First-principles data

W impurity at the (11-21) symmetric tilt boundary with [1-100] tilt axis in hexagonal close-packed Ru, one solute atom per 0.84 nm² | DFT-r2SCAN (remark: only its sign was checked against measurements; the host has moments that may be an artifact) | Rice-Wang change in the work of separation per solute atom (negative if embrittling) (solute at its most stable site on either fracture surface) -0.11 eV | change in the work of separation per area (solute at its most stable site on either fracture surface) -0.02 J/m²